With PET-OMat-S (machine-learned potential), we obtain for the Ni-Ta compound NiTa7 in P4/mmm a shear modulus (Hill average) of 45.53 GPa, a Young's modulus (Hill average) of 126.6 GPa, an elastic constant C11 of 253.9 GPa, an elastic constant C12 of 164.7 GPa, an elastic constant C13 of 159.7 GPa and an elastic constant C33 of 248.2 GPa.
Calculations on iridium carbide (Ir2C) in Pnnm with r2SCAN yield a volume of 12 Å³ per atom.